- β-Si3N4, Hf atom occupying a Si lattice site adjacent to O at an interstitial site, net spin 0 μB at charge 0 and 1 μB at charge -1: HSE06 + one-dimensional multiphonon theory (remark: a lower electronic state was found; one charge is never the lowest (negative U); the carrier changes its orbital on the way; one vibration describes it poorly; from an extrapolated curve; other routes probably dominate; such values missed their lab check badly, and real capture can be far faster) direct multiphonon electron capture cross-section at 300 K, charge state 0 7.8e-18 cm², direct multiphonon electron capture cross-section at 150 K, charge state 0 2.8e-18 cm², direct multiphonon electron capture cross-section at 450 K, charge state 0 1.4e-17 cm², direct multiphonon rate coefficient for electron capture at T = 300 K into the defect with initial charge q = 0 1.1e-10 cm³/s, activation energy of the electron capture cross-section near 300 K, charge state 0 0.04 eV